cyclo[CH2CH2CH2CH2CHCH] adsorbed on Si/Ti-terminated C54-TiSi2(131) (axes a < b < c) by optB88-vdW//rev-vdW-DF2 (remark: the same calculation in rev-vdW-DF2 missed its lab check on binding energies) -> ΔG$_{ads}$ (harmonic approximation, 200 °C, 10 Pa) 0.19 eV, ΔG$_{ads}$ (harmonic approximation, 300 °C, 10 Pa) 0.47 eV, ΔG$_{ads}$ (harmonic approximation, 400 °C, 10 Pa) 0.75 eV
freestanding HfO$_{2}$ thin film with (111) orientation and 5 cation layers derived from the R3 bulk structure, hkl for a 5.1 × 5.1 × 5.1 Å cell, adsorbate-free, P+ and P− faces assigned as cut by r2SCAN+rVV10 (remark: not checked against measurements; the film left that phase as it relaxed, and what it became depends on the search) -> layer-resolved ECoN, cation layer 1 from the positive (P+) polar surface 5.7, layer-resolved ECoN, cation layer 2 from the positive (P+) polar surface 6.7, layer-resolved ECoN, cation layer 3 from the positive (P+) polar surface 6.6, layer-resolved ECoN, cation layer 4 from the positive (P+) polar surface 6.7, layer-resolved ECoN, cation layer 5 from the positive (P+) polar surface 5.7
cristobalite-like germanium diselenide in I$\bar{4}$2d, C atom occupying a Se lattice site (CSe) by r2SCAN+rVV10 -> C–Se nearest-neighbour bond length for charge 0 1.83 Å, magnitude of the C displacement from its lattice site for defect charge 0 0.58 Å, C–Se nearest-neighbour bond length for charge -1 1.85 Å, magnitude of the C displacement from its lattice site for defect charge -1 1.04 Å, C–Se nearest-neighbour bond length for charge -2 1.87 Å, magnitude of the C displacement from its lattice site for defect charge -2 0.86 Å
polar orthorhombic (Pca21) ZrO2 with Sc on 6.25% of the cation sites and compensating vacancies on 1.56% of the O sites, (111) film at -2% biaxial strain, one quasi-random Zr30Sc2O63 cell, uniform polarization reversal through the tetragonal structure by HSE06 on r2SCAN+rVV10 geometries (remark: not checked against measurements; probably an upper bound) -> ferroelectric switching barrier 21.2 meV per formula unit
I-covered Ir(111) at a coverage of 1.3 I atoms/nm², starting from the clean surface, reaction I(g) → I(surface), 0.76 nm² surface cell by r2SCAN+rVV10 (remark: this method missed its lab check) -> integral reaction energy at this coverage, averaged from zero coverage -3.33 eV
water attack on cluster-modeled SiO$_{2}$ (Si(OH)$_{3}$-OSi(OH)$_{3}$) with Si-O bond rupture in aqueous solution, 3 additional explicit water molecules, pure water, associative mechanism by r2SCAN-D4/SMD//B3LYP-D4 (remark: this method missed its lab check; the change with temperature is unreliable) -> log₁₀(k$_{TST}$/s⁻¹) per bond (pure H₂O, 80 °C) 1.4, log₁₀(k$_{TST}$/s⁻¹) per bond (pure H₂O, 160 °C) 1.6
5-layer stack of BN in Ab Ca Ab Ba Ac stacking, atomic planes listed from the bottom, A/B/C for anions and a/b/c for cations by rev-vdW-DF2 (remark: not checked against measurements) -> VBM energy with the top-side vacuum level set to zero -5.809 eV, conduction band minimum relative to the top vacuum level -1.645 eV
O-deficient site (V_O) with added S close to the a-Al$_{2}$O$_{3}$/a-InGaZnO$_{4}$ interface, depth in a-InGaZnO$_{4}$ = 0.2 Å, relative to interface 1 by HSE06 hybrid DFT (remark: one site in one model) -> total spin magnetic moment (q = 0) 0.00 μ_B, shortest bond distance from the S atom, to a neighbouring Ga, charge state 0 2.204 Å, IAO partial charge on S (charge state 0) -0.60 e